1. tetragonal Ca<sub>3</sub>ZrPd<sub>4</sub>(110) slab [P4/mmm], 12.0 Å slab: HISS (remark: doubtful: it includes the strain energy of another functional's geometry) specific surface energy 0.83 J m-2
2. TiMo2NbS8 [Imm2], neutral S vacancy (site 3 of 4), 24-atom cell: r²SCAN+D3(BJ) average nearest-neighbor outward relaxation at the defect site -0.012 Å, maximum displacement of a host atom from its unrelaxed position 0.072 Å